Computed values

Formula & Case & Theory & Remark & Result \\
\hline
4H-SiC & point defect Si(C), 4H polytype, charge +1, nearly C3v symmetry, local vibrational mode: the only one, in a phonon gap & r²SCAN & may depend on the cell's size and k-points & KE(defect Si)/KE(mode) 0.45; proportion of the vibrational mode's kinetic energy localised on one silicon atom 2.15 Å from the defect's silicon 0.23; proportion of the vibrational mode's kinetic energy localised on one silicon atom 2.16 Å from the defect's silicon 0.16; inclination to the c axis of the motion of the silicon atom in the defect 25 deg \\
Si & (Nᵢ–C(Si)) defect complex, charge 0, C1 symmetry, local vibrational mode: the 4th highest of 5 & r²SCAN & - & KE(defect C)/KE(mode) 0.78; fractional contribution to the mode kinetic energy from a Si neighbour 1.98 Å away from the C of the defect 0.11; fractional contribution to the mode kinetic energy from a Si neighbour 2.02 Å away from the C of the defect 0.04; fractional contribution to the mode kinetic energy from a Si neighbour 2.00 Å away from the C of the defect 0.02; fractional contribution to the mode kinetic energy from a Si neighbour 1.73 Å away from the N of the defect 0.02; tilt of the defect C atom's oscillation direction away from ⟨110⟩ 10 deg \\